DFT results

dhcp lanthanum / r²SCAN0 / spin contribution to the La magnetic moment: 0.00 μB